WCoBO₆ (space group Pna2₁)
functional: r²SCAN+U
cell volume per atom: 9.3 Å^3/atom

AlSn2Se5F (space group Cmmm)
functional: r²SCAN+rVV10
cell volume per atom: 26.9 Å^3/atom